First-principles data

MnBr3 (R-3), no spin; r2SCAN+rVV10; cell parameter a: 6.267 Å; c-axis lattice parameter: 17.66 Å; volumetric mass density: 4.887 g/cm^3; mean nearest-neighbour distance: 2.414 Å
YNiIn (P6̄2m), +2% biaxial strain in the (10-10) plane; DFT-r2SCAN; computed energy gap: 0.00 eV
TbPtC₂ (Amm2), +1% uniaxial strain along [100]; DFT-r2SCAN (remark: doubtful: the cells may be in different spin or electronic states, so their differences needn't come from the stated change); electronic DOS in a window of about ±0.2 eV centered on the Fermi energy: 1.183 states/eV per atom; average v_F: 1.026 10⁵ m/s; spin polarization ratio near the Fermi energy: -84.58 %; largest on-site spin moment: 5.686 μB
ordered BiSbS₀.₅Te₂.₅ (P2/m); r2SCAN+D3(BJ); E_form: -0.22 eV/atom
ordered SnZnTe₀.₇₅Se₁.₂₅ (Cmm2), Cmm2 order with 25% unlike pairs; rev-vdW-DF2; mean atomic volume: 28.3 Å³/atom
MnIrCoPb (F4̄3m); MS0; net magnetization: 1.31 Bohr magnetons per atom
Fe₅Ge₃ (I4/mcm); SevenNet-l3i5 (machine-learned potential); lowest zone-center optical phonon frequency (negative if imaginary): 60.34 cm⁻¹
Cu3AgO4 (Cmmm); DFT-r2SCAN; mean atomic volume: 11.6 Å³/atom
Mn2Sn (P-62m), on the lattice of Mn2Ge; DFT-r2SCAN; net magnetization: 1.96 Bohr magnetons per atom; vs experiment: unstrained Mn2Sn (P63/mmc): saturation moment per atom 0.9 μB
Sc₃GaO (Pm3̄m); BEEF-vdW; electronic DOS in a window of about ±0.2 eV centered on the Fermi energy: 0.623 states/eV per atom
ordered Mg₀.₂₅Cd₀.₂₅Hg₀.₅Se (Pmm2); DFT-r2SCAN; m_h* (harmonic average over directions): 0.191 mₑ; Hill-averaged shear modulus G_H: 15.00 GPa; VRH Young's modulus: 40.94 GPa; polycrystalline Poisson's ratio ν (Hill average): 0.364; polycrystalline longitudinal sound velocity: 3.366 km s⁻¹
EuMnAlIn₂ (P4/mmm); PET-OMat-S (machine-learned potential); lowest zone-center optical phonon frequency (negative if imaginary): 52.43 cm⁻¹
Ba₂PdAg₃Ga₄ (P4̄m2); HSE12s; mean atomic volume: 23.5 Å³/atom
Fe3PtPd4 (Pmmm); EAM (force field); Hill-averaged shear modulus G_H: 60.67 GPa; VRH Young's modulus: 163.8 GPa; polycrystalline Poisson's ratio ν (Hill average): 0.350; polycrystalline longitudinal sound velocity: 4.671 km s⁻¹; polycrystalline transverse sound velocity: 2.245 km s⁻¹; θ_D from the mean sound velocity: 314.9 K
LuNiGa₅ (P4/mmm), +3% biaxial strain in the (001) plane; MS-B86bl; electronic DOS in a window of about ±0.2 eV centered on the Fermi energy: 0.368 states/eV per atom
ordered Hf₀.₅Ti₀.₅PdGe₂ (P4mm), on the lattice of HfTiNi2Ge4; DFT-r2SCAN; electronic DOS in a window of about ±0.2 eV centered on the Fermi energy: 0.487 states/eV per atom; Hill-averaged shear modulus G_H: 86.46 GPa; VRH Young's modulus: 224.3 GPa; elastic stiffness constant C11: 276.1 GPa; elastic stiffness constant C12: 170.4 GPa; elastic stiffness constant C13: 127.7 GPa